First-principles data

N1 Ti1 (space group Fm-3m), close-packed ledge of type B (triangular microfacet) on the (111) surface, Ti-terminated,, unreconstructed monolayer-high step on vicinal (332) with 13.8 Å wide terraces, second most favorable edge termination in PBEsol at the midpoint of the chemical potential range, 2-fold Ti as its least coordinated atom, N-deficient by 0.33 atoms per step repeat compared with bulk plus terraces
functional: r2SCAN+rVV10 on rescaled PBEsol geometries
remark: run without spin, though a magnetic state lies lower; such dipoles came out smaller than the few measured ones
step dipole moment per repeat unit (positive when it reduces the work function): 0.562 D